Computed values

amorphous InGaZnO4 (cooled at 270 K/ps), O atom (bonded to 2 In, 1 Ga and 1 Zn at 1.89 to 2.24 Å), defect-free, quenched sample 2 by HSE06 on r2SCAN geometries (remark: such values missed their lab check; a learned potential made the glass) => C_Q(¹⁷O) 2.23 MHz